First-principles data

harmonic transition-state theory on optB88-vdW//rev-vdW-DF2 gives Ru(acac)3* → Ru(acac)2* + acac* on H-precovered Ru(0001) (5.0 H/nm²) (1.59 nm² cell, acac: acetylacetonate) (remark: the same calculation in rev-vdW-DF2 missed its lab check on clean surfaces' barriers; the search may have missed a lower arrangement of the layer; DFT didn't follow the whole path; may be too fast, as any rise to the separated fragments isn't counted) a log10 of the forward rate constant in s⁻¹ at 200 °C of 10.2, a log10 of the forward rate constant in s⁻¹ at 300 °C of 10.6 and a log10 of the forward rate constant in s⁻¹ at 400 °C of 10.8.
harmonic transition-state theory on r2SCAN+rVV10//rev-vdW-DF2 predicts that the dissociation of adsorbed CHCHCHCHCH into adsorbed CHCHCCHCH and H on Mo(110) (remark: the same calculation in rev-vdW-DF2 missed its lab check on barriers) has a log10 of the forward rate constant in s⁻¹ at 200 °C of 10.7, a log10 of the forward rate constant in s⁻¹ at 300 °C of 11.2, a log10 of the forward rate constant in s⁻¹ at 400 °C of 11.6 and a log10 of the reverse reaction rate per site in s⁻¹ at unit coverages and 300 °C of 5.0.